Simulation summary

Q: What does r2SCAN meta-GGA give for GaPdCa (space group Pnma)?
A: The elastic modulus c11 is 85.7 GPa, the elastic modulus c12 is 49.4 GPa, the elastic modulus c13 is 67.5 GPa, the elastic modulus c22 is 96.6 GPa, the elastic modulus c23 is 85.8 GPa and the elastic modulus c33 is 97.1 GPa.

Task: estimate the r2SCAN meta-GGA result for ZrNb3S6 (space group P6322).
Answer: volume magnetization μ0M 0.061 T and spin polarization ratio at the Fermi level 98 %